wurtzite AlN, (H_i + Ga_Al) complex, Cs-symmetric defect, net charge -1 | RPBE at r2SCAN's lattice | ⟨d(H–Al)⟩ over 3 Al neighbors of the defect H: 1.761 angstrom